crystal; method; remark; base-10 logarithm of the high-pressure limiting rate constant (in s⁻¹) at 200 °C; base-10 logarithm of the high-pressure limiting rate constant (in s⁻¹) at 300 °C; base-10 logarithm of the high-pressure limiting rate constant (in s⁻¹) at 400 °C
gas-phase reaction Ga(NEtMe)3 → Ga(NHMe)(NEtMe)2 + C2H4; transition-state theory on PBE0-D3(BJ); not checked against measurements; -15.8; -10.7; -7.2
gas-phase reaction BiH2(OEt) → BiH + EtOH; transition-state theory on PBE0-D3(BJ); "not checked against measurements; the products need a change of spin"; -2.6; 0.2; 2.2
gas-phase reaction IrHF2 → IrF + HF; transition-state theory on CCSD(T)//PBE0-D3(BJ); "not checked against measurements; the saddle lies below the separated products; spin-orbit coupling is treated only roughly; the program warned about an electronic state"; -9.9; -5.4; -2.2
gas-phase reaction Mg(NMe2)2 → MgH(NMe2) + MeN=CH2; transition-state theory on CCSD(T)//PBE0-D3(BJ); "not checked against measurements; the saddle lies below the separated products"; -0.3; 2.2; 3.9